{"compound": "oxygen vacancy in amorphous indium–hafnium oxide (In:Hf atomic ratio 5:1)", "system": "site-averaged", "method": "HSE", "remark": "a learned potential made the glass; probably too shallow; leaves out levels buried in the valence band, so may be too shallow; some of its traps are shallow in r2SCAN, and may ionise in a larger cell", "position of the filled Kohn-Sham defect state relative to the CBM, q = 0 [eV]": -1.10}